DFT (PBEsol) predicts that AlGa4P4As [I-4m2, no. 119] has a transverse speed of sound in a polycrystal of 3.490 km/s and an elastic Debye temperature of 420.3 K.

EAM (force field) predicts that PdNiPt4Fe8 [Amm2, no. 38] (remark: doubtful: it relaxed to a cell whose proportions differ from the given one's by over 8%) has a transverse speed of sound in a polycrystal of 1.994 km/s and an elastic Debye temperature of 289.4 K.